Q: What does transition-state theory on rev-vdW-DF2//r2SCAN+rVV10 give for the reaction Si-H* + RuO4 → Si-(RuO4·H)* on 4H-SiC(0001), with one H on each top Si atom (0.98 nm² cell, gas at 10 Pa) (remark: this method missed its lab check on sticking probabilities; on the hexagonally stacked one of this polytype's two terraces; with estimated vibrations)?
A: The log10 of the site-normalised net rate (s⁻¹) at 150 °C, parallel reactions not considered is -1.7, the log10 of the site-normalised net rate (s⁻¹) at 250 °C, parallel reactions not considered is -1.1, the log10 of the site-normalised net rate (s⁻¹) at 350 °C, parallel reactions not considered is -0.7 and the log10 of the site-normalised net rate (s⁻¹) at 450 °C, parallel reactions not considered is -0.4.

Task: estimate the rev-vdW-DF2//r2SCAN+rVV10 result for the reaction O-[C6H11]* + MoCl5 → O-MoCl4* + [C6H11]Cl* at a full inhibitor layer of 3-hexyne (bound by hexyne + H* → C6H11*; 2.8 per nm²), less one molecule per cell, on wurtzite CoO(0001) with 5.7 bridging OH per nm² (a model of cobalt's native oxide) (1.40 nm² cell) (remark: not checked against measurements; other bonds change too; this method nearly closes the oxide's gap).
Answer: reaction energy from the separated reactants to the adsorbed products -2.54 eV